At the harmonic transition-state theory on RPBE//rev-vdW-DF2 level, the reaction Ru(acac)2(CO)2* → Ru(acac)(CO)2* + acac* on Ru(0001) precovered with 4.4 C2H5 per nm² (1.59 nm² cell, acac: acetylacetonate) (remark: the layer rearranges into a higher form than its reference, and a lower one may exist; the search may have missed a lower arrangement of the layer; a lower path may have been missed; may be too fast, as any rise to the separated fragments isn't counted; the reactant is unbound in this method, so this means little) shows a log10(k$_{f}$/s⁻¹) at 200 °C of -1.1, a log10(k$_{f}$/s⁻¹) at 300 °C of 1.6 and a log10(k$_{f}$/s⁻¹) at 400 °C of 3.5. At the harmonic transition-state theory on rev-vdW-DF2 level, the reaction H2* → 2 H* on Ni-terminated δ-Ni2Si(100) (axes b < a < c) precovered with 2.9 PF3 per nm² (surface cell area 1.05 nm²) (remark: this method missed its lab check on clean surfaces' barriers) shows a log10(k$_{f}$/s⁻¹) at 200 °C of 9.8, a log10(k$_{f}$/s⁻¹) at 300 °C of 10.4, a log10(k$_{f}$/s⁻¹) at 400 °C of 10.8, a log₁₀(k_−1/s⁻¹), reverse step, per site with θ = 1 for each reacting adsorbate, T = 300 °C of 9.7 and a log10 γ (reaction probability per gas-phase collision with the surface, no blocking by the layer, 300 °C) of -0.2. At the harmonic transition-state theory on optB88-vdW//rev-vdW-DF2 level, SiH$_{4}$* → SiH$_{3}$* + H*, Rh(111), 2.5 Me-amd nm⁻² precoverage (1.57 nm² cell, Me-amd: N,N'-dimethylacetamidinate) (remark: the same calculation in rev-vdW-DF2 missed its lab check on clean surfaces' barriers; it may split as it lands; the path may rise further; only an estimate, as no saddle converged) shows a log10(k$_{f}$/s⁻¹) at 200 °C of 10.6, a log10(k$_{f}$/s⁻¹) at 300 °C of 10.8 and a log10(k$_{f}$/s⁻¹) at 400 °C of 10.9. At the harmonic transition-state theory on RPBE//rev-vdW-DF2 level, the reaction CHC(O)CCHCO* → CHC(O)CCHC* + O* on Ir(100) shows a log10(k$_{f}$/s⁻¹) at 200 °C of -1.4, a log10(k$_{f}$/s⁻¹) at 300 °C of 0.9, a log10(k$_{f}$/s⁻¹) at 400 °C of 2.6 and a log₁₀(k_−1/s⁻¹), reverse step, per site with θ = 1 for each reacting adsorbate, T = 300 °C of 3.6. According to harmonic transition-state theory on rev-vdW-DF2, the reaction Cu(CF2C(O)CHC(CF3)O)(cod)* → Cu(cod)* + CF2C(O)CHC(CF3)O* on Al/Cu-terminated η2-CuAl(001) (axes b < c < a) (cod: 1,5-cyclooctadiene) (remark: this method missed its lab check on barriers) has a log10(k$_{f}$/s⁻¹) at 200 °C of 10.4, a log10(k$_{f}$/s⁻¹) at 300 °C of 11.1, a log10(k$_{f}$/s⁻¹) at 400 °C of 11.6 and a log₁₀(k_−1/s⁻¹), reverse step, per site with θ = 1 for each reacting adsorbate, T = 300 °C of 4.0. According to harmonic transition-state theory on RPBE//rev-vdW-DF2, Mo((CH$_{3}$)$_{3}$CN)2(NH$_{3}$)* → Mo((CH$_{3}$)$_{3}$CN)2(NH$_{2}$)* + H* on Mo/N-terminated β-Mo$_{2}$N(001) (remark: the program warned about an electronic state) has a log10(k$_{f}$/s⁻¹) at 200 °C of 0.0, a log10(k$_{f}$/s⁻¹) at 300 °C of 2.1, a log10(k$_{f}$/s⁻¹) at 400 °C of 3.5 and a log₁₀(k_−1/s⁻¹), reverse step, per site with θ = 1 for each reacting adsorbate, T = 300 °C of -1.8. According to harmonic transition-state theory on r2SCAN+rVV10//rev-vdW-DF2, hydrogen transfer from cyclo[CH$_{2}$CH$_{2}$CH$_{2}$CH$_{2}$CHCH]* to the mixed Mo–Si-terminated tetragonal MoSi$_{2}$(110) surface, giving cyclo[CH$_{2}$CH$_{2}$CH$_{2}$CHCHCH]* + H* (remark: the same calculation in rev-vdW-DF2 missed its lab check on barriers) has a log10(k$_{f}$/s⁻¹) at 200 °C of 5.2, a log10(k$_{f}$/s⁻¹) at 300 °C of 6.6, a log10(k$_{f}$/s⁻¹) at 400 °C of 7.6, a log₁₀(k_−1/s⁻¹), reverse step, per site with θ = 1 for each reacting adsorbate, T = 300 °C of 9.0 and a log10 of the reactive sticking coefficient at 300 °C of 0.0. At the harmonic transition-state theory on optB88-vdW//rev-vdW-DF2 level, the reaction O2* → 2 O* on Si-terminated Mo3Si(110) precovered with 17.0 O per nm² (surface cell area 1.35 nm²) (remark: the same calculation in rev-vdW-DF2 missed its lab check on clean surfaces' barriers; the surface itself rearranges; the layer rearranges into a lower form than its reference; an adsorbed state may be short-lived; it may split as it lands; the layer has a lower arrangement that the search missed; counts from the reactant's rearranged layer; the search may have missed a lower arrangement of the layer; may include a further rebuilding of the surface) shows a log10(k$_{f}$/s⁻¹) at 200 °C of 8.1, a log10(k$_{f}$/s⁻¹) at 300 °C of 9.0 and a log10(k$_{f}$/s⁻¹) at 400 °C of 9.6. At the harmonic transition-state theory on rev-vdW-DF2 level, the reaction Sc(cyclo[CCHCHCHCH])Cp2* → ScCp2* + cyclo[CCHCHCHCH]* on Sc/Si-terminated ScSi(010) (axes c < a < b) (remark: this method missed its lab check on barriers; an adsorbate's ring lies on the surface, and has nearly left its metal; the saddle has no imaginary mode on a rigid slab; the barrier may be too low, as DFT didn't follow the whole path) shows a log10(k$_{f}$/s⁻¹) at 200 °C of 2.9, a log10(k$_{f}$/s⁻¹) at 300 °C of 4.6 and a log10(k$_{f}$/s⁻¹) at 400 °C of 5.9. At the harmonic transition-state theory on rev-vdW-DF2 level, the reaction CH3N(C)CH2CNCH* → CH3N(C)CH2CNC* + H* on Co(0001) (remark: this method missed its lab check on barriers) shows a log10(k$_{f}$/s⁻¹) at 200 °C of 11.3, a log10(k$_{f}$/s⁻¹) at 300 °C of 11.7, a log10(k$_{f}$/s⁻¹) at 400 °C of 12.0 and a log₁₀(k_−1/s⁻¹), reverse step, per site with θ = 1 for each reacting adsorbate, T = 300 °C of 8.8. At the harmonic transition-state theory on rev-vdW-DF2 level, the reaction Rh(CH2CHCH2)(CO)2* → Rh(CH2CHCH)(CO)2* + H* on Si-terminated MnP-type RhSi(011) (axes b < a < c) precovered with 3.8 N(CH3)2 per nm² (1.58 nm² cell) (remark: this method missed its lab check on clean surfaces' barriers; may be too fast, as any rise to the separated fragments isn't counted) shows a log10(k$_{f}$/s⁻¹) at 200 °C of -3.7, a log10(k$_{f}$/s⁻¹) at 300 °C of -0.6, a log10(k$_{f}$/s⁻¹) at 400 °C of 1.6 and a log10 γ (reaction probability per gas-phase collision with the surface, no blocking by the layer, 300 °C) of -3.1. At the harmonic transition-state theory on optB88-vdW//rev-vdW-DF2 level, the elementary step *HF → *F + *H on the Co/Si-terminated (110) surface of CoSi$_{2}$ (remark: the same calculation in rev-vdW-DF2 missed its lab check on barriers) shows a log10(k$_{f}$/s⁻¹) at 200 °C of 8.5, a log10(k$_{f}$/s⁻¹) at 300 °C of 9.0, a log10(k$_{f}$/s⁻¹) at 400 °C of 9.3, a log₁₀(k_−1/s⁻¹), reverse step, per site with θ = 1 for each reacting adsorbate, T = 300 °C of -0.9 and a log10 of the reactive sticking coefficient at 300 °C of -2.9. According to harmonic transition-state theory on rev-vdW-DF2, the reaction Ni(EtCp)2* → Ni(EtCp)* + (EtCp)* on Al/Ni-terminated NiAl(110) precovered with 21.9 Ni per nm² (surface cell area 1.64 nm²) (remark: this method missed its lab check on clean surfaces' barriers; the program warned about an electronic state; the path may rise further; only an estimate, as no saddle converged; may be too fast, as any rise to the separated fragments isn't counted) has a log10(k$_{f}$/s⁻¹) at 200 °C of 2.2, a log10(k$_{f}$/s⁻¹) at 300 °C of 4.0, a log10(k$_{f}$/s⁻¹) at 400 °C of 5.2 and a log10 of the reactive sticking coefficient at 300 °C of 0.0. At the harmonic transition-state theory on r2SCAN+rVV10//rev-vdW-DF2 level, the elementary step CH$_{3}$C(CH$_{2}$)(CH$_{3}$)NH$_{2}$* + * → CH$_{3}$C(CH)(CH$_{3}$)NH$_{2}$* + H* on W(110) (remark: the same calculation in rev-vdW-DF2 missed its lab check on barriers) shows a log10(k$_{f}$/s⁻¹) at 200 °C of 9.6, a log10(k$_{f}$/s⁻¹) at 300 °C of 10.2, a log10(k$_{f}$/s⁻¹) at 400 °C of 10.7 and a log₁₀(k_−1/s⁻¹), reverse step, per site with θ = 1 for each reacting adsorbate, T = 300 °C of 1.3. At the harmonic transition-state theory on optB88-vdW//rev-vdW-DF2 level, MoO$_{2}$I$_{2}$* dissociation to MoOI$_{2}$* + O* on CO/Mo(321) with 7.2 CO species/nm² (surface cell area 1.11 nm²) (remark: the same calculation in rev-vdW-DF2 missed its lab check on clean surfaces' barriers; the layer rearranges into a higher form than its reference, and a lower one may exist; it may split as it lands; the saddle has no imaginary mode on a rigid slab; the surface itself rearranges; may be too fast, as any rise to the separated fragments isn't counted) shows a log10(k$_{f}$/s⁻¹) at 200 °C of 9.6, a log10(k$_{f}$/s⁻¹) at 300 °C of 10.1 and a log10(k$_{f}$/s⁻¹) at 400 °C of 10.5. According to harmonic transition-state theory on RPBE//rev-vdW-DF2, C$_{2}$H$_{2}$* → 2 CH* on Al-terminated Ni$_{2}$Al$_{3}$(10-11) has a log10(k$_{f}$/s⁻¹) at 200 °C of -6.9, a log10(k$_{f}$/s⁻¹) at 300 °C of -3.4, a log10(k$_{f}$/s⁻¹) at 400 °C of -0.9, a log₁₀(k_−1/s⁻¹), reverse step, per site with θ = 1 for each reacting adsorbate, T = 300 °C of -16.4 and a log10 of the reactive sticking coefficient at 300 °C of -0.8.